DFT results

compound, space group, method, configurational energy (P2/c ordering taken as zero) [meV/atom]
InNbO4, P21212, r2SCAN meta-GGA, 86.13